Simulation summary

According to DD-r²SCAN, the H_{i}-In_{Hf} complex in monoclinic hafnium oxide (in its lowest form at each charge) (remark: the supercell may bias an open shell's anisotropy; not checked against measurements) has a strain derivative of the defect formation energy, dE_f/dε, for biaxial tension in the (001) plane, q = +1, E_F at the VBM of -88 meV/% and a dE_f/dε (uniaxial stress ∥ [100], tensile ε > 0, q = +1, E_F = E_VBM) of -8 meV/%.